First-principles data

We ran DFT (PBE) on the (10$\bar{1}$0) face of trigonal Hf$_{3}$CN$_{2}$ (P$\bar{3}$m1) (8.4 Å thin film) and found that its WF is 3.86 eV.